DFT results

PBEsol gives Ni₃Sn in I4/mmm, #139 a formation energy from the elements of -0.20 eV/atom. Experiment gives Ni3Sn (P63/mmc) a formation enthalpy of -97.3 kJ/mol (298 K).
r2SCAN predicts that N₃YZn₃ in P6₃/mmc, #194 has a formation energy from the elements of -0.63 eV/atom.
MACE-MPA-0 (machine-learned potential) predicts that Ta4NbTe4 in I4/m has a formation energy from the elements of -0.20 eV/atom.
LDA gives Ga₂YZn₄ in Cmmm, #65 (remark: doubtful: it includes the strain energy of another functional's geometry) a formation energy from the elements of -0.30 eV/atom.
r2SCAN-L gives Ba₂Pd₄Sb₃Sc in P-4m2, #115 (remark: doubtful: it includes the strain energy of another functional's geometry) a formation energy from the elements of -0.85 eV/atom.
PBEsol gives C₆Ge₂SiSn₃ in P1, #1 a formation energy from the elements of 0.72 eV/atom.
MACE-MPA-0 (machine-learned potential) gives Cu2ZrTe3 in C2/m a formation energy from the elements of -0.53 eV/atom.
OFR2 predicts that Ca₂Rh in I4/mcm, #140 (remark: doubtful: it includes the strain energy of another functional's geometry) has a formation energy from the elements of -0.28 eV/atom.
rev-vdW-DF2 predicts that Bi₂GeSiTe₆ in P31m, #157 has a formation energy from the elements of -0.16 eV/atom.
WC gives Nb4Ru in C2/m (remark: doubtful: it includes the strain energy of another functional's geometry) a formation energy from the elements of -0.13 eV/atom.
BLYP predicts that Ge₂V in P6₂22, #180 (remark: doubtful: it includes the strain energy of another functional's geometry) has a formation energy from the elements of 0.16 eV/atom.
PET-OMat-S (machine-learned potential) predicts that AgCr₄Se₃Te₅Zn in Cm, #8 has a formation energy from the elements of -0.34 eV/atom.
r2SCAN predicts that C₂In₂VZr₃ in P3m1, #156 has a formation energy from the elements of -0.71 eV/atom.
HSE06 predicts that PtAg5 in P-62m (remark: doubtful: it includes the strain energy of another functional's geometry) has a formation energy from the elements of -0.01 eV/atom.
MS-B86bl gives Ga3SiCPN2 in Pm a formation energy from the elements of -0.14 eV/atom.
r2SCAN predicts that C₄Nb₃V₃ in Amm2, #38 has a formation energy from the elements of -0.23 eV/atom.